DFT results

epsilon-FeSi (P213); DFT-r2SCAN; volume: 10.7 Å³/atom
tetragonal Na2ScBO4 (I-4, tetragonal); SevenNet-0 (machine-learned potential); shear modulus (Hill average): 32.49 GPa; Young's modulus (Hill average): 85.64 GPa; elastic constant C11: 147.1 GPa; elastic constant C12: 44.44 GPa; elastic constant C13: 66.87 GPa; elastic constant C33: 79.41 GPa
AuCoPd2As2 (P-4m2); PBEsol+SOC; net magnetic moment: 0.23 μB/atom
monoclinic CsRbBi2S4 (C2, monoclinic); DFT-PBEsol; volume: 34.6 Å³/atom
tetragonal Fr2NbSeCl5 (I4mm, tetragonal), under uniaxial strain of -3% in the [001] direction; DFT-r2SCAN; theoretical band gap: 1.89 eV
cubic Li4Cl3Br (Pm-3m, cubic), (001) biaxial strain, ε = +2.4%; DFT-r2SCAN; energy relative to the unstrained cell: 3.576 meV/atom; mean in-plane stress, positive in tension: 1.265 GPa
hexagonal Sc2PBi (P63/mmc, hexagonal), (11-20) biaxial strain, ε = +0.5%; DFT-HSE06 (remark: without LO-TO splitting); highest zone-center phonon frequency: 291 cm-1
SrCaW2O8 (I-4); DFT-PBEsol (remark: doubtful); mean electron effective mass: 3.32 m_e
tetragonal Co2PdPt5 (I4/mmm, tetragonal), under uniaxial strain of -1.2% in the [001] direction; HISS; theoretical band gap: 0.00 eV
rhombohedral CoIr3Sb4Te4 (R3, rhombohedral), (0001) biaxial strain, ε = -1.2%; DFT-PBEsol; volume: 21.0 Å³/atom
rhombohedral Pb2Si3 (R-3m, rhombohedral); DFT (LDA); volume: 25.8 Å³/atom
orthorhombic HfZrCoNi (Amm2, orthorhombic), (001) biaxial strain, ε = -2%; DFT-PBEsol; density of states within about 0.2 eV of the Fermi level: 0.755 states/eV per atom; mean Fermi velocity: 3.158 10⁵ m/s; energy relative to the unstrained cell: 6.162 meV/atom; mean in-plane stress, positive in tension: -3.537 GPa
tetragonal GdNbO4 (I41/amd, tetragonal), in the GdVO4 lattice; DFT-PBEsol; mean distance to the nearest neighbour: 1.885 Å; mean distance from the Nb site to its 4 nearest neighbours: 1.815 Å
Cs2HgPbS4 (C2); AK13; mean electron effective mass: 1.55 m_e
HgSiAsH (P3m1); r2SCAN+rVV10 (remark: doubtful: two programs disagree under rev-vdW-DF2); lattice constant c: 7.865 Å
monoclinic Bi2TaNbO8 (C2, monoclinic); AM05; mean electron effective mass: 1.32 m_e